Calculated properties

According to HSE06 on r2SCAN geometries, the nearest metal to an H on metal at an O vacancy holding two H (charge 0) in a-InGaZnO₄ (remark: such values missed their lab check; a learned potential made the glass; some sites aren't minima in HSE06; some sites include a lasting rearrangement of the glass) has a magnitude of the ⁶⁷Zn quadrupole coupling constant C_Q, averaged over 14 sites where the metal is Zn of 18.6 MHz, a smallest magnitude of C_Q = e²qQ/h for ⁶⁷Zn among 14 sites where the species is Zn of 11.2 MHz, a ⁶⁷Zn C_Q magnitude (max of 14 Zn sites) of 34.3 MHz, a standard deviation (1σ) of the magnitude of the ⁶⁷Zn quadrupolar coupling constant C_Q over 14 Zn sites of 7.0 MHz, a size of the quadrupole coupling C_Q of ⁶⁷Zn (mean over the 8 sites where it's bonded to 3 O and 1 H) of 19.6 MHz and a size of the quadrupole coupling C_Q of ⁶⁷Zn (mean over the 3 sites where it's bonded to 4 O and 1 H) of 14.5 MHz.